{"formula": "Be-alloyed rock-salt ZnO containing 1 Be in place of Zn per 16 formula units", "case": "SG R3m, σij = 0", "xc": "r2SCAN+rVV10", "remark": "not checked against measurements", "effective coordination number of Be": 3, "largest displacement of Be from its ideal site [Å]": 0.74, "largest displacement of O from its ideal site [Å]": 0.19}
{"formula": "Mg-decorated Σ9 [1-10] (221) symmetrical tilt GB in CsCl-type NiAl (Mg on Ni sites)", "case": "1.35 solutes per nm² of boundary", "xc": "r2SCAN", "remark": "a lower structure may exist", "shortest Mg-Ni distance [Å]": 2.40, "shortest Mg-Al distance [Å]": 2.58, "Bader charge of the Mg solute [e]": 1.55, "expansion normal to the boundary, relative to the clean one [Å]": 0.08}
{"formula": "pristine (-111) facet of m-HfO₂", "case": "C atom (bonded to N and 3 C; one of 2 alike) of intact adsorbed SiH2(NHtBu)2, 0.76 nm⁻² coverage", "xc": "r2SCAN+rVV10", "remark": "at best metastable, as a reacted form is lower", "bond length C-N [Å]": 1.50, "shortest bond length C-C [Å]": 1.52, "longest bond length C-C [Å]": 1.53, "height above the adsorbate-free surface's top heavy atom [Å]": 2.4}
{"formula": "Co at the coincidence-site-lattice interface Ir(111)/bcc Ta(110)", "case": "replacing iridium 1.2 Å away from the interface, one solute atom every 0.77 nm², tantalum strained 0.8% and -1.3% to fit a 6:5 ratio of surface cells at 19.5° rotation", "xc": "r2SCAN", "remark": "not checked against measurements; an idealized interface, with no sites tried inside the Ta", "segregation energy from a substitutional site in bulk Ir (negative if bound) [eV]": 0.14}
{"formula": "α-alumina", "sg": "R-3c", "case": "interstitial Cu complexed with a C-for-O substitution, charge 0, spin 1/2, about C1 symmetry, nucleus: O with 4 Al at 1.92 to 2.07 Å and 1 Cu at 2.05 Å, 2.05 Å from the atom with the most spin", "xc": "PBEsol on HSE06 geometries", "isotropic ¹⁷O hyperfine coupling a [MHz]": -36.9, "axial ¹⁷O hyperfine coupling b (A∥ = a + 2b) [MHz]": -7.98, "quadrupole coupling eQVzz/h of ¹⁷O [MHz]": 1.72, "net spin on the atom (in its Voronoi cell) [electrons]": 0.047}
{"formula": "dissociative ionization of gaseous VCl₃(NCO) by electron impact to give VCl₃ + NCO⁺ + 2 e⁻", "xc": "CCSD(T)//ωB97X-D3(BJ)", "remark": "not checked against measurements; some of this molecule's thresholds have a large triples correction", "thermochemical threshold energy at 0 K [eV]": 15.12}
{"formula": "gas-phase abstraction step [Cu(dmap)2] + OH → [Cu(CH₃N(CH₃)CHCH(CH₃)O)(dmap)] + H₂O", "case": "dmap: 1-dimethylamino-2-propoxide", "xc": "PBE0-D3(BJ)//ωB97X-D3(BJ)", "remark": "the same calculation in ωB97M-V missed its lab check on activation energies; spin-contaminated", "activation enthalpy at 298 K (from separated reactants, singlet path) [kJ/mol]": -26.2}
{"formula": "a-In-Zn-O (cation ratio In:Zn = 1:3)", "case": "In atom (bonded to 6 O; 3.24 Å from the defect) at an O vacancy (charge +2; the missing O was bonded to 1 In and 3 Zn; nearest metals Zn at 2.3 Å, In at 2.3 Å, Zn at 2.6 Å, Zn at 2.7 Å and Zn at 2.7 Å)", "xc": "r2SCAN", "remark": "such values missed their lab check, which had only other elements; a learned potential made the glass; the sign means little, as η is near 1", "quadrupole coupling C_Q of ¹¹⁵In [MHz]": 186, "field-gradient asymmetry η": 0.92}
{"formula": "bare (0001)-oriented titanium surface", "case": "ordered monolayer of the thiol C18H38S (R-SH → RS* + ½ H2, R = octadecyl), coverage 3.85 molecules nm⁻², 2 per surface cell", "xc": "rev-vdW-DF2", "remark": "r2SCAN+rVV10's magnetism here may be an artefact; without spin, though the layer may be magnetic", "number of gauche bonds in the tails [per cell]": 0, "mean number of bonds to the surface [per molecule]": 4, "mean bond length from the molecule's S to the surface's Ti [Å]": 2.53}
{"formula": "a 3-atom Au cluster on α-cristobalite SiO2(101) with 2.4 OSiMe3 and 2.4 OH per nm²", "case": "unreacted with the surface", "xc": "rev-vdW-DF2", "remark": "the same calculation in r2SCAN+rVV10 missed its lab check; may include a change of the surface itself; an atom lies within the surface; the two forms lie at unlike depths, so it's no preference of shape; the flat form isn't level", "energy of the heaped or upright form less the flat-lying form [eV]": -0.18}
{"formula": "the second transition state in the aqueous cleavage of the Sn-O bond of SnF3-OSn(OH)3 (a cluster model of SnO2) by H2O2 (keeping its O-O bond)", "case": "3 further explicit waters, etchant at 1 mol/L, a path on which the metal first binds the new group; at this point: 2 H transfers", "xc": "ωB97M-V/SMD//B3LYP-D4", "Sn-O Wiberg bond order (bond to the leaving group)": 0.59, "intrinsic atomic orbital charge on the central Sn [e]": 2.06, "intrinsic atomic orbital charge on the leaving O [e]": -1.01}
{"formula": "solid Rh(C6H8)(C5H4Me) (C6H8 has SMILES C1=CCCC=C1)", "case": "molecular crystal, space group P21/c, 4 formula units per primitive cell, hypothetical packing copied from the Ir analogue", "xc": "rev-vdW-DF2", "remark": "this method missed its lab check on differences between like compounds; this functional's sublimation energies depend on the pseudopotentials", "sublimation enthalpy at 298 K [kJ/mol]": 93.6}
{"formula": "reaction Cu(CF3C(O)CC(CF3)O)(cod)* → Cu(cod)* + CF3C(O)CC(CF3)O* on Al/Cu-terminated η2-CuAl(001) (axes b < c < a)", "case": "cod: 1,5-cyclooctadiene", "xc": "rev-vdW-DF2", "remark": "this method missed its lab check", "activation barrier from the adsorbed reactant [eV]": 0.23}
{"formula": "diamond cubic silicon", "case": "In substitutional complexed with an Au substitutional, charge 0, spin 1, about C3v symmetry, nucleus: Si with 4 Si at 2.35 to 2.36 Å, 5.72 Å from the atom with the most spin, mean of 3 alike", "xc": "HSE06", "remark": "the ground state is unsure; the isotropic part lacks core polarization", "isotropic ²⁹Si hyperfine coupling a [MHz]": -5.95, "axial ²⁹Si hyperfine coupling b (A∥ = a + 2b) [MHz]": -1.53}
{"formula": "free-standing fluorite (Fm-3m) CeO₂(111) slab with 5 cation layers", "case": "NH-for-O exchange at a coverage of 3 per 51 Å² on each surface", "xc": "r2SCAN+rVV10", "remark": "not checked against measurements; sensitive to the arrangement of H; the k-mesh can miss a band edge", "ionisation energy (mean of both faces) [eV]": 5.18, "electron affinity (mean of both faces) [eV]": 3.57, "calculated band gap (counting any surface states) [eV]": 1.61}
{"formula": "clean C54 TiSi₂(001) surface", "case": "Hf atom (bonded to H, 3 N and C, and to 2 Si of the surface) of intact adsorbed HfCp(NMe2)3, 0.64 nm⁻² coverage", "xc": "r2SCAN ΔSCF on r2SCAN+rVV10 geometries", "remark": "its lab check passed, but had no case like this; the thin slab distorts; the surface is metastable, as it has a lower form; partly dissociated, with a bond stretched by over 18%; its calibration, in a metal, may not carry over; at best metastable, as a reacted form is lower; less sure for a transition metal in a compound", "core-level Hf 4f7/2 binding energy (from the Fermi level, calibrated to one measured line) [eV]": 15.27}